1. Ni₂HfTiO₆ (R3), under biaxial strain of +1.6% in the (0001) plane: r2SCAN lattice constant a 5.244 Å, lattice constant c 13.57 Å, density 6.777 g/cm³, mean distance to the nearest neighbour 1.981 Å, shortest distance from Ni to its first shell of neighbours 2.046 Å, longest distance from Ni to its first shell of neighbours 2.154 Å
2. Ge₃TiO₈ (C2/m), in the Ge₃SiO₈ lattice: LDA+U hole mass (harmonic mean over directions) 1.312 m_e
3. Sr₃Nb₂O₈ (R-3m): PBE electron effective mass 0.44 m_e
4. TiNiSi₄ (P2/c), at 10 GPa: PBEsol volume 12.2 Å³/atom